SrZr0.5Hf0.5O3/Ba0.5Ca0.5Sn0.75Ti0.25O3 interface (substrate: Sr0.5Pb0.5SnO3(001))
functional: a dielectric-dependent hybrid with spin–orbit coupling
hole barrier from the first layer into the second: -0.0344 eV
computed first layer's gap: 6.15 eV
computed second layer's gap: 4.76 eV

cubic CaS (100) on cubic BaSnO3 (100), fit 3
functional: r2SCAN+rVV10 with HSE06 band edges
valence offset (film less substrate): 0.949 eV
conduction offset (film less substrate): 1.76 eV